Calculated properties

A sheet of MgI2 [P3m1] (4 layers) was studied in r2SCAN+D3(BJ)+SOC, where its calculated minimum vertical band gap equals 4.312 eV. Within DFT-HSE06, the (11-20) surface plane of Ga<sub>2</sub>Y<sub>2</sub>Se [R-3m] (6.1 Å film) (remark: doubtful: it includes the strain energy of another functional's geometry) is found to have a surface energy per unit area of 1.23 J/m^2. Within rev-vdW-DF2, a substitutional Mo impurity at the Pt site (MoPt) in Cu3Au-type Pt<sub>3</sub>Ti (1 in 24) (remark: doubtful) is found to have an energy of substitution of 0.74 eV. The (10-10) surface plane of Sn<sub>2</sub>In<sub>3</sub>RhSr<sub>3</sub> [P-62m] (6.7 Å film) was studied in DFT-HSE06, where its density of states within about 0.2 eV of the Fermi energy equals 0.898 states/eV per atom.